DFT results

Q: What does PBEsol give for a Pb_Cu center in copper(I) tetracyanoborate (CuBC4N4) (space group P-43m, cubic) (1 in 4)?
A: The cell spin magnetic moment is 1 Bohr magnetons and the maximum local spin moment is 0.158 Bohr magnetons.

Q: What does LDA give for a Bi_S center in KMgCuS2 (space group P-1, triclinic) (1 in 12)?
A: The cell spin magnetic moment is 1 Bohr magnetons and the maximum local spin moment is 0.413 Bohr magnetons.

Task: estimate the r2SCAN result for a neutral H_i center in HgMnF6 (space group R-3, rhombohedral) (32-atom cell).
Answer: cell spin magnetic moment 13 Bohr magnetons and maximum local spin moment 3.398 Bohr magnetons

Task: estimate the PBEsol result for a Ba_K center in β-KP2SbSe6 (1 in 4).
Answer: cell spin magnetic moment 0.999 Bohr magnetons and maximum local spin moment 0.216 Bohr magnetons

Task: estimate the vdW-DF-C09 result for a neutral Vac_Zn center (site 4 of 5) in CdZn5S6 (space group Cm, monoclinic) (24-atom cell) (remark: doubtful: the moment doesn't fit the electron count, so bands are partly filled on this k-mesh).
Answer: cell spin magnetic moment 1.492 Bohr magnetons and maximum local spin moment 0.347 Bohr magnetons

Q: What does MS-B86bl give for a neutral Vac_O center (next to 3 Cr and 2 Mg) in CaTi2O4-type magnesium chromite (42-atom cell) (remark: not the ground state)?
A: The cell spin magnetic moment is 36 Bohr magnetons and the maximum local spin moment is 2.864 Bohr magnetons.

Q: What does r2SCAN+rVV10 give for a Nb_In center (site 1 of 2) in indium vanadate-I (25% Nb)?
A: The cell spin magnetic moment is 2 Bohr magnetons and the maximum local spin moment is 0.674 Bohr magnetons.

Task: estimate the r2SCAN+rVV10 result for Zr substituting for Al in monoclinic AlNbO4 (space group C2/m) (1 in 6).
Answer: cell spin magnetic moment 1 Bohr magnetons and maximum local spin moment 0.318 Bohr magnetons

Q: What does PBEsol+SOC give for a N_S center (site 1 of 3) in BaCaGeS4 (space group P2_1/m, monoclinic) (1 in 16)?
A: The cell spin magnetic moment is 1 Bohr magnetons, the maximum local spin moment is 0.493 Bohr magnetons and the magnitude of the largest atomic orbital magnetic moment is 0.000 Bohr magnetons.

Task: estimate the LDA result for a P_C center (site 2 of 2) in AgC2O2 (space group P2_1/c, monoclinic) (6.25% P).
Answer: cell spin magnetic moment 1 Bohr magnetons and maximum local spin moment 0.339 Bohr magnetons

Q: What does r2SCAN give for a P_Te center (site 1 of 2) in Ag2Ga2STe3 (space group C2, monoclinic) (1 in 12)?
A: The cell spin magnetic moment is 1 Bohr magnetons and the maximum local spin moment is 0.275 Bohr magnetons.

Q: What does r2SCAN+rVV10 give for a Co_C center (site 1 of 2) in 2H graphite (carbon) (3.57% Co) (remark: doubtful: the moment doesn't fit the electron count, so bands are partly filled on this k-mesh)?
A: The cell spin magnetic moment is 0.876 Bohr magnetons and the maximum local spin moment is 0.234 Bohr magnetons.